Crystal & Case & Method & Remark & RA_doped − RA_clean [fΩ m²] & Resistance-area product [fΩ m²] & Mean electron reflection probability [%] & Landauer G/A [×10¹⁵ S/m²] \\
\hline
chlorine at a Σ5 (001) twist grain boundary in face-centered cubic iridium & dopant on Ir site, 2.71 dopant atoms/nm² & LAK + Landauer transport & the same calculation in r2SCAN missed its lab check on pure metals' clean boundaries; may not be converged & 0.172 & 0.796 & 61.3 & 0.7707 \\
Ni replacing Al at the (211) twin in θ-phase CuAl$_2$ & solute coverage of 2.71 nm⁻² & r2SCAN + Landauer transport & this method missed its lab check on pure metals' clean boundaries; may include another fault beside the boundary; may not be converged & 0.153 & 1.07 & 50.4 & 0.4721 \\
Zn in the core of the Σ13 (431)[$\bar{1}$11] STGB in FCC Cu & dopant on Cu site, 3.07 dopant atoms/nm² & LAK + Landauer transport & the same calculation in r2SCAN missed its lab check on pure metals' clean boundaries; may not be converged & -0.011 & 0.136 & 13.5 & 0.9983 \\
Ti_Si at the Σ9 (221)[1$\bar{1}$0] STGB in fluorite-type CoSi$_2$ & solute coverage of 0.79 nm⁻² & LAK + Landauer transport & the same calculation in r2SCAN missed its lab check on pure metals' clean boundaries; may not be converged & 0.63 & 2.69 & 68.4 & 0.2545 \\
Zn solute at the fcc Rh Σ7 (321)[$\bar{1}$11] STGB & dopant on Rh site, 3.7 dopant atoms/nm² & LAK + Landauer transport & the same calculation in r2SCAN missed its lab check on pure metals' clean boundaries; may not be converged & -0.018 & 0.476 & 52.6 & 1.103 \\
Σ3 (111)[1$\bar{1}$0] symmetric tilt grain boundary of CsCl-structured NiAl with substitutional Sn on Al sites & solute coverage of 1.76 nm⁻² & PBEsol + Landauer transport & the same calculation in r2SCAN missed its lab check on pure metals' clean boundaries; may not be converged & 0.006 & 0.685 & 42.6 & 0.6220 \\
Sc impurity in a Σ3(110) twist boundary of BCC Mo & dopant on Mo site, 2.37 dopant atoms/nm² & r2SCAN + Landauer transport & this method missed its lab check on pure metals' clean boundaries; the solute hardly binds there; the solute's site lies off the boundary plane; the solute changed the boundary's structure; may not be converged & 0.21 & 0.970 & 52.9 & 0.5449 \\
P at the Σ9 (114)[1-10] symmetric tilt grain boundary in bcc W & interstitial, 1.17 solute atoms per nm² & PBEsol + SOC + Landauer transport & the same calculation in r2SCAN missed its lab check on pure metals' clean boundaries; may not be converged & 0.040 & 1.64 & 56.9 & 0.3478 \\
cobalt incorporated on the aluminum sublattice at the Σ5 (210) symmetric tilt grain boundary about [001] in CsCl-type RuAl & solute coverage of 2.51 nm⁻² & LDA + Landauer transport & the same calculation in r2SCAN missed its lab check on pure metals' clean boundaries; the functionals differ widely on the added resistance; what a magnetic solute adds depends strongly on the functional; the functionals differ on the solute's moment; may not be converged & 0.040 & 1.72 & 69.8 & 0.4048 \\
Ti on the Ni site at the (011) twin boundary in MnP-type NiSi & solute coverage of 3.01 nm⁻² & LAK + Landauer transport & the same calculation in r2SCAN missed its lab check on pure metals' clean boundaries; the functionals differ widely on the added resistance; may not be converged & -0.22 & 1.66 & 48.2 & 0.2899 \\
P in place of Si at the (101) twin boundary in C54-phase TiSi$_2$ & 2.49 solute atoms nm⁻², cell setting with a shortest and c longest & r2SCAN + Landauer transport & this method missed its lab check on pure metals' clean boundaries; the solute hardly binds there; the solute's site lies off the boundary plane; may not be converged & 0.199 & 1.18 & 43.2 & 0.3658 \\
Mn_Al at the Σ11 (113)[1$\bar{1}$0] STGB in L1₂ Al$_3$Sc & solute coverage of 1.81 nm⁻² & PBEsol + Landauer transport & the same calculation in r2SCAN missed its lab check on pure metals' clean boundaries; the functionals differ widely on the added resistance; what a magnetic solute adds depends strongly on the functional; may not be converged & 0.050 & 1.77 & 50.4 & 0.2853 \\
Ti at the Σ5 (210)[001] symmetric tilt grain boundary in fcc Al & dopant on Al site, 2.8 dopant atoms/nm² & r2SCAN + Landauer transport & this method missed its lab check on pure metals' clean boundaries; may not be converged & 0.272 & 0.709 & 50.0 & 0.7058 \\